Simulation summary

| Formula | Space group | Method | Atomic volume [Å3/atom] |
|---|---|---|---|
| ZrWSi | Fmmm | r2SCAN | 17.3 |